Computed values

Bi impurity at the Σ9 (221)[1-10] symmetric tilt grain boundary in face-centered cubic Cu, substituting for Cu 2.2 Å from the boundary plane, one solute atom per 0.77 nm² / r²SCAN (remark: this method missed its lab check) / ΔE_seg (bulk Cu substitutional reference, negative = exothermic segregation) -0.36 eV